We ran DD-RSH-CAM on Ge on Al's site in AlSb in F-43m (remark: spin-orbit coupling matters here, and is left out; this method missed its lab check) and found that its (+1/0) CTL above the VBM is 1.23 eV, its (+1/0) CTL below the CBM is 0.56 eV, its (0/−1) CTL above the VBM is 1.54 eV and its (0/−1) CTL below the CBM is 0.25 eV. We ran r²SCAN on Ni at the Mo(001)/TiN(001) coincidence interface (substituting on the most compressed Mo site, one solute atom per 0.79 nm², matched at 8:9 surface cells, rotated by 45°, TiN strained by -0.7% and -0.7%) (remark: not checked against measurements; an idealized interface, with no sites tried inside the TiN) and found that its impurity segregation energy with respect to the substitutional position in bulk Mo (negative = attractive) is -1.25 eV. We ran detailed balance with unit sticking on RPBE//rev-vdW-DF2 on CuCl adspecies on the Al termination of CuAl<sub>2</sub>(001) (theta phase) (remark: the same calculation in rev-vdW-DF2 missed its lab check on binding energies; some starts fell apart, so it may be short-lived) and found that its log10(k<sub>des</sub>/s⁻¹) at 200 °C is -12.4, its log10(k<sub>des</sub>/s⁻¹) at 300 °C is -7.5 and its log10(k<sub>des</sub>/s⁻¹) at 400 °C is -4.0. We ran r²SCAN+rVV10 on a supported Ta_5 cluster on a single layer of WS<sub>2</sub> (unreacted with the surface) (remark: this method missed its lab check; the flat form isn't level) and found that its energy of the heaped or upright form less the flat-lying form is -1.96 eV. We ran r²SCAN with half a core hole on an O atom (neighbours Ga at 1.91 Å (which has 5 O), Zn at 1.94 Å (4 O), Zn at 2.07 Å (4 O), Zn at 2.22 Å (4 O); 3.93 Å from the defect) at an O vacancy (charge 0; the missing O was bonded to 3 In and 1 Ga; nearest metals Ga at 1.7 Å, In at 2.2 Å, In at 2.5 Å, In at 2.6 Å and Zn at 3.1 Å) in amorphous In-Ga-Zn oxide (In:Ga:Zn = 1:3:2) (1 eV broadening, energy scale calibrated to ZnO's measured peak) (remark: such values missed their lab check; a learned potential made the glass) and found that its leading-edge position of the O K-edge XAS at σ<sub>abs</sub> = 0.25 Mb is 532.41 eV, its O K-edge absorption centroid position in the 528–548 eV window is 538.81 eV, its O K-edge XAS peak position (1st of 3 peaks) is 535.3 eV, its absorption peak position E<sub>peak</sub> at the O K edge (peak 2 of 3) is 543.8 eV and its O K-edge XANES peak position (peak 3 of 3) is 546.3 eV. We ran r²SCAN on an In atom (bonded to 5 O; to 6 O without the defect; 2.47 Å from the defect) at an O vacancy holding one H (charge +1; as H on metal; the missing O was bonded to 1 In, 1 Ga and 2 Zn; nearest metals Ga at 1.7 Å, Zn at 2.1 Å, In at 2.5 Å, Zn at 2.8 Å and Zn at 3.5 Å) in non-crystalline In–Ga–Zn oxide with [In]:[Ga]:[Zn] = 4:2:3 (remark: not checked against measurements; a learned potential made the glass; without the cell's charged background, about 0.2 eV higher per unit of positive charge; with the core hole its sign may differ) and found that its initial-state indium 1s core-electron binding energy minus its mean value in the film without defects is 0.01 eV and its initial-state contribution to the In 1s binding energy shift, referenced to the same atom with no defect present is 0.09 eV. We ran PBEsol ΔSCF on r²SCAN+rVV10 geometries on a surface Al atom (bonded to 6 Ru and Al, and to O of the adsorbate; 0.1 Å above the adsorbate-free surface's top heavy atom) beside reacted NO (split into N (on Al and Ru) and O (on Al and Ru)) on bare RuAl(110) (coverage 1.00 per nm²) (remark: its lab check passed, but had no case like this; other products may be lower) and found that its binding energy offset of the aluminum 2p3/2 photoemission peak from the substrate's own peak is 0.47 eV. We ran rev-vdW-DF2//r²SCAN+rVV10 on the reaction O(surface) + 1/2 S2(g) → S(surface) + 1/2 O2(g) on rearranged form of bare β-Ga2O3(010), after replacing 2.9 O per nm² by S (1.37 nm² cell) (remark: not checked against measurements) and found that its mean differential reaction energy over the range from zero to this coverage is 0.46 eV.